According to LDA, a two-dimensional structure of MoSnS4 (+0.8% biaxial strain in its plane) (remark: doubtful: the gap is so narrow that the bands may be crossed or inverted) has a calculated E_gap of 0.14 eV.